{"formula": "orthorhombic CaYCuSe3", "sg": "Cmcm, No. 63", "case": "(010) surface", "xc": "r2SCAN", "surface energy γ [J/m^2]": 0.51}